HSE gives the N self-interstitial in beta-Si3N4 (charge-state-specific ground-state geometry) (remark: the supercell may bias an open shell's anisotropy; it may have changed its form; not checked against measurements) a transition level above the valence band top at -2% biaxial strain in the (001) plane (0/-1) of 1.422 eV and a transition level above the valence band top at +2% biaxial strain in the (001) plane (0/-1) of 2.268 eV. r²SCAN+rVV10 predicts that a free-standing (001) film of 6 cation layers cut from θ (C2/m) Al2O3 (indexed on a 11.8 × 2.9 × 5.6 Å cell, in-plane lattice relaxed, with areas as cut, bare) (remark: this method missed its lab check; the film left that phase as it relaxed, and what it became depends on the search) has a change from the bulk in the spacing between cation layers 1 and 2 (counted from the surface, mean of both faces) of 9.4 %, a change from the bulk in the spacing between cation layers 2 and 3 (counted from the surface, mean of both faces) of 4.4 % and a change from the bulk in the spacing between cation layers 3 and 4 (counted from the surface, mean of both faces) of 9.2 %. r²SCAN+rVV10 predicts that P21/c-phase HfO2 with 25% Zr on cation sites, the dopants filling adjacent cation planes in turn, with the plane normal along the polar phase's b axis (variable-cell relaxation to zero stress, Hf24Zr8O64 supercell) has a shortest edge of the pseudocubic cell of 5.100 Å, a middle edge of the pseudocubic cell of 5.196 Å and a longest edge of the pseudocubic cell of 5.267 Å. ωB97M-V//ωB97X-D3(BJ) predicts that gaseous Si(NH2)(OMe) (name: amido(methoxo)silicon) (remark: not checked against measurements; more diffuse functions might bind the anion more; the ion is at best metastable) has an adiabatic electron affinity of -0.61 eV and an anion vertical detachment energy of 0.15 eV.